Calculated properties

LDA predicts that YTaN2O in P4mm (remark: doubtful: it relaxed to a cell whose proportions differ from the given one's by over 8%) has an electron effective mass of 0.21 m_e.

vdW-DF2 predicts that SrPdBi2O6 in R3, rhombohedral has an electron effective mass of 1.44 m_e.

r2SCAN predicts that ordered Hf0.25Ti0.75O2 in Cm, monoclinic (+2% equibiaxial strain in (001), other strain components zero) has an electron effective mass of 0.81 m_e.

HSE06+D3 predicts that SnO in Cmce, orthorhombic (P = 2 GPa) has an electron effective mass of 0.27 m_e.